{"formula": "bcc Mo Σ9(114)[1-10] symmetric tilt grain boundary containing interstitial N", "case": "one N atom per 0.21 nm² of boundary, pulled along its normal at 0 K with the lateral lattice held, 36-site bicrystal 4.5 Å across at its narrowest with boundaries 14 Å apart, strain counted from the clean bicrystal's length, tension positive", "xc": "RPBE", "remark": "not fully relaxed", "normal stress at 15% strain [GPa]": 15.2}
{"formula": "interstitial P at the Σ3 (111)[1-10] symmetric tilt grain boundary in bcc W", "case": "one P atom per 0.17 nm² of boundary, pulled along its normal at 0 K with the lateral lattice held, 30-site bicrystal 4.5 Å across at its narrowest with boundaries 14 Å apart, strain counted from the clean bicrystal's length, tension positive", "xc": "r2SCAN", "normal stress at 0% strain [GPa]": -15.5, "normal stress at 3% strain [GPa]": -2.5, "normal stress at 6% strain [GPa]": 7.7, "normal stress at 9% strain [GPa]": 16.3, "normal stress at 12% strain [GPa]": 22.5, "normal stress at 12.75% strain [GPa]": 22.6}
{"formula": "Σ3 (111)[1-10] symmetric tilt grain boundary in fcc Cu", "case": "pulled along its normal at 0 K with the lateral lattice held, 12-site bicrystal 2.5 Å across at its narrowest with boundaries 12 Å apart, 450 eV cutoff, strain counted from the clean bicrystal's length, tension positive", "xc": "r2SCAN", "remark": "not fully relaxed", "normal stress at 19.5% strain [GPa]": 16.6, "normal stress at 21% strain [GPa]": 16.8}
{"formula": "Σ5 (210)[001] symmetric tilt grain boundary in fcc Al", "case": "pulled along its normal at 0 K with the lateral lattice held, 32-site bicrystal 4.0 Å across at its narrowest with boundaries 15 Å apart, 450 eV cutoff, strain counted from the clean bicrystal's length, tension positive", "xc": "r2SCAN", "normal stress at 16.5% strain [GPa]": 10.7, "normal stress at 17.25% strain [GPa]": 10.8}
{"formula": "Zr substituting for Ni at the Σ9 (221)[1-10] symmetric tilt grain boundary in CsCl-type NiAl", "case": "one Zr atom per 0.25 nm² of boundary, pulled along its normal at 0 K with the lateral lattice held, 56-site bicrystal 4.0 Å across at its narrowest with boundaries 14 Å apart, strain counted from the clean bicrystal's length, tension positive", "xc": "RPBE", "remark": "a lower structure of the boundary may exist; a rearranged structure's, as it has already given way in part", "normal stress at 12% strain [GPa]": 11.4, "normal stress at 15% strain [GPa]": 13.9, "normal stress at 18% strain [GPa]": 15.8, "normal stress at 19.5% strain [GPa]": 16.4, "normal stress at 20.25% strain [GPa]": 16.7, "normal stress at 21% strain [GPa]": 11.2}
{"formula": "substitutional Th at the Σ5(210)[001] symmetric tilt grain boundary in fcc Ir", "case": "one Th atom per 0.17 nm² of boundary, pulled along its normal at 0 K with the lateral lattice held, 30-site bicrystal 3.9 Å across at its narrowest with boundaries 13 Å apart, strain counted from the clean bicrystal's length, tension positive", "xc": "r2SCAN", "normal stress at 0% strain [GPa]": -30.2, "normal stress at 3% strain [GPa]": -12.8, "normal stress at 6% strain [GPa]": 0.9, "normal stress at 9% strain [GPa]": 11.3, "normal stress at 12% strain [GPa]": 18.6, "normal stress at 15% strain [GPa]": 23.0}
{"formula": "Tl substituting for Au at the Σ7 (321)[-111] symmetric tilt grain boundary in fcc Au", "case": "one Tl atom per 0.32 nm² of boundary, pulled along its normal at 0 K with the lateral lattice held, 44-site bicrystal 5.1 Å across at its narrowest with boundaries 12 Å apart, strain counted from the clean bicrystal's length, tension positive", "xc": "r2SCAN", "remark": "not fully relaxed; a rearranged structure's, as it has already given way in part", "normal stress at 15% strain [GPa]": 4.4}
{"formula": "Ga substituting for Ag at the Σ5 (310)[001] symmetric tilt grain boundary in fcc Ag", "case": "one Ga atom per 0.27 nm² of boundary, pulled along its normal at 0 K with the lateral lattice held, 40-site bicrystal 4.1 Å across at its narrowest with boundaries 13 Å apart, strain counted from the clean bicrystal's length, tension positive", "xc": "PBEsol", "normal stress at 0% strain [GPa]": 1.1, "normal stress at 3% strain [GPa]": 4.5, "normal stress at 6% strain [GPa]": 7.2, "normal stress at 9% strain [GPa]": 9.3, "normal stress at 12% strain [GPa]": 10.9, "normal stress at 13.5% strain [GPa]": 11.4}
{"formula": "perfect crystal of CsCl-type IrAl", "case": "pulled normal to (111) at 0 K with the lateral lattice held and no shear, in its smallest cell, which allows no slip, tension positive", "xc": "RPBE", "normal stress at 0% strain [GPa]": 0.1, "normal stress at 3% strain [GPa]": 9.8, "normal stress at 6% strain [GPa]": 16.8, "normal stress at 9% strain [GPa]": 21.6, "normal stress at 12% strain [GPa]": 25.1, "normal stress at 15% strain [GPa]": 27.5}